Task: estimate the r2SCAN ΔSCF on r2SCAN+rVV10 geometries result for a surface Cu atom (bonded to O; 1.1 Å below the adsorbate-free surface's top heavy atom; one of 4 alike) beside reacted SiHMe3 (split into C3H9Si (on O) and OH (with O from the slab, with no bond to the surface)) on clean (111) surface of Cu$_2$O (coverage 0.81 per nm²) (remark: its lab check passed, but had no case like this; another termination may be more stable; the surface is metastable, as it has a lower form; includes a rearrangement of the slab; other products may be lower; less sure for a transition metal in a compound).
Answer: binding energy offset of the copper 2p3/2 photoemission peak from the substrate's own peak 0.19 eV, Cu 2p3/2 initial-state shift vs. the substrate line 0.10 eV and Cu 2p3/2 final-state shift vs. the substrate line 0.09 eV